Simulation summary

| formula | space group | case | functional | remark | result | expt. |
|---|---|---|---|---|---|---|
| Ge | Ia-3 | - | PBEsol | - | electronic DOS in a window of about ±0.4 eV centered on the Fermi energy 0.207 states/eV per atom | - |
| GaAl5PSb5 | Pm | - | PET-OMat-S (machine-learned potential) | - | E_form -0.19 eV per atom | - |
| WSSe | Imm2 | - | r2SCAN+rVV10 | doubtful | electron band mass 0.46 m0 | - |
| MnP-type NiSi | Pnma | (001) surface, 5.6 Å film | PBEsol | - | electronic DOS in a window of about ±0.2 eV centered on the Fermi energy 0.646 states/eV per atom | - |
| hexagonal GeO2(0001) slab | - | 5.8 Å slab | LDA | - | calculated lowest direct band-gap energy E_dir 1.971 eV | bulk GeO2 (hexagonal, quartz type, P3121): band gap 6.6 eV |
| SnGeSb2SeTe4 | Cm | - | PET-OMat-S (machine-learned potential) | - | V/N 32.8 Å^3/atom | - |
| PbGe | F-43m | P substituting for Ge, 1 in 16 | PBE | - | substitutional energy 0.09 eV | - |
| wurtzite AlP | P63mc | - | PBEsol | - | V/N 20.5 Å^3/atom | - |
| Ta4CP3 | Pm-3m | - | PBE+rVV10L | doubtful: it includes the strain energy of another functional's geometry | E_form -0.24 eV per atom | - |
| Al2O3(010) slab | Pnnm | 9.7 Å slab | PBE | - | CBM depth below vacuum 4.22 eV | Al2O3 (phase not stated): electron affinity 1.35 eV |
| Pt8In2As | P4/mmm | silver at the platinum position (site 3 of 3), Ag doping level: 6.25% | rVV10 | - | electronic DOS in a window of about ±0.4 eV centered on the Fermi energy 0.373 states/eV per atom | - |
| PtNiAl2 | I4/mmm | gallium at the platinum position, 1 out of 8 | PBEsol | - | substitutional energy 2.39 eV | - |
| 2H-GaSb(11-20) slab | - | 6.4 Å slab | LDA | - | valence band maximum below the vacuum level 5.11 eV | GaSb (F-43m): ionisation energy 4.8 eV (photoemission threshold) |
| YSc5N6 | C2/m | - | PBE | - | cell length a 10.76 Å; b-axis lattice constant 3.243 Å; unit-cell edge length c 9.185 Å; D_calc 4.555 g/cc; mean NN distance 2.245 Å; lattice angle β of the conventional cell 115.2 degrees | - |
| willemite-II Si3N4 | - | aluminum at the silicon position, Al doping level: 16.7% | PBE | - | cell length a 6.576 Å; ⟨d⟩ from the doped site to its 4 NNs 1.853 Å; relative change in mean atomic volume 3.176 % | - |
| perovskite BaZrS3(100) slab | - | 10.8 Å slab | PBEsol | - | CBM depth below vacuum 4.82 eV | - |